Simulation summary

compound, symmetry, method, result, observed
scheelite-type NaReO4, -, the RPA on formation and cohesion (on r²SCAN's orbitals), RPA atomization energy per atom 5.00 eV atom⁻¹; ΔEf^RPA -1.88 eV atom⁻¹, formation enthalpy = -1057.1 kJ/mol (298 K)
orthorhombic TiFe5, Cmmm, the RPA on formation and cohesion (on r²SCAN's orbitals), RPA atomization energy per atom 4.36 eV atom⁻¹, -
B2 FeRh, Pm-3m, the RPA on formation and cohesion (on r²SCAN's orbitals), RPA atomization energy per atom 5.17 eV atom⁻¹; ΔEf^RPA -0.24 eV atom⁻¹, -
orthorhombic Fe3Pd5, Cmmm, the RPA on formation and cohesion (on r²SCAN's orbitals), RPA atomization energy per atom 4.05 eV atom⁻¹; ΔEf^RPA -0.236 eV atom⁻¹, -
tetragonal Ta3Si2, P4/mbm, the RPA on formation and cohesion (on r²SCAN's orbitals), RPA atomization energy per atom 7.17 eV atom⁻¹; ΔEf^RPA -0.545 eV atom⁻¹, -
SrRh4Si3, P4/mmm, the RPA on formation and cohesion (on r²SCAN's orbitals), RPA atomization energy per atom 5.47 eV atom⁻¹; ΔEf^RPA -0.779 eV atom⁻¹, -
berlinite (AlPO4), P3121, the RPA on formation and cohesion (on r²SCAN's orbitals), RPA atomization energy per atom 5.60 eV atom⁻¹; ΔEf^RPA -2.87 eV atom⁻¹, "formation enthalpy = -1692 kJ/mol (berlinite, 298 K)"
trigonal PtCu2, P-3m1, the RPA on formation and cohesion (on r²SCAN's orbitals), RPA atomization energy per atom 4.13 eV atom⁻¹; ΔEf^RPA -0.10 eV atom⁻¹, -